Calculated properties

Q: What does SevenNet-l3i5 (machine-learned potential) give for a neutral Ta-site vacancy in TaSnS2 (tantalum tin sulfide) [P6_3/mmc, No. 194] (32-atom cell, chemical potentials of the pure elements)?
A: The formation energy is 3.95 eV.

Q: What does PBEsol give for the (1 0 0) surface plane of Sc4InN5 (scandium indium nitride) [C2/m, No. 12] (13.8-Å-thick slab)?
A: The mean distance to the closest neighbouring atom is 2.119 Å, the vertical distance between the film's topmost and bottommost nuclei is 12.45 Å and the separation of the closest pair of atoms is 1.992 Å.

Task: estimate the HSE06@PBE result for the (11-20) surface plane of KYS2 (potassium yttrium sulfide) [R-3m, No. 166] (4.1-Å-thick slab).
Answer: calculated min. direct gap 4.091 eV

Task: estimate the PBEsol result for LiSbTe2 [P-3m1].
Answer: length of lattice vector a 4.265 Å, unit cell dimension c 6.969 Å, mass density 5.807 g/cm3, mean distance to the closest neighbouring atom 2.992 Å and separation of the closest pair of atoms 2.967 Å

Q: What does rVV10 give for the (0 1 0) surface plane of GeSc2SeTe3 [Imm2, No. 44] (8.8-Å-thick slab)?
A: The valence band maximum below the vacuum level is 4.73 eV.

Task: estimate the GLLB-SC result for the (0 1 0) surface plane of SnGeTe2 [Cm, No. 8] (6.4-Å-thick slab).
Answer: calculated band gap E_g 0.55 eV

When CsCl (Pm-3m) is measured, the ionisation energy is 7.71 eV (photoelectric threshold).
Q: What does HSE06 give for the (1 1 0) surface plane of B1 CsCl (7.3-Å-thick slab)?
A: The valence band maximum below the vacuum level is 6.28 eV.

Q: What does r2SCAN give for a sheet of TaMoS4?
A: The electronic density of states near the Fermi level (within about 0.4 eV) is 0.386 states/eV per atom and the max. Γ phonon freq. (computed cell) is 406.8 cm^-1.

Task: estimate the SevenNet-0 (machine-learned potential) result for InSc2AlO6 (indium scandium aluminum oxide) [R3, No. 146].
Answer: formation energy -2.90 eV/atom

Q: What does LDA give for the (0 1 0) surface plane of monoclinic TiO (6.1-Å-thick slab)?
A: The electronic density of states near the Fermi level (within about 0.2 eV) is 0.416 states/eV per atom.

Task: estimate the PBE result for a P substitutional on Te in InTe (indium telluride) [I4/mmm, No. 139] (biaxial ε_∥ = +1% on (001), 25% P).
Answer: electronic density of states near the Fermi level (within about 0.4 eV) 0.367 states/eV per atom

Task: estimate the PBEsol+U result for Mg2TiSnO6 [R3].
Answer: CBM effective mass 0.65 m₀